Computed values

DFT-r2SCAN run on Hf2Al4C5 (R-3m, #166) finished: bulk modulus B0 = 198 GPa
DFT-PBE run on GdRhPdSn (F-43m) finished: bulk modulus B0 = 116 GPa